[r2SCAN meta-GGA] Rb3AgPdO4 (space group C2/m): formation energy = -1.02 eV/atom
[r2SCAN meta-GGA] LuPt2B (space group P6222, no. 180): formation energy = -1.08 eV/atom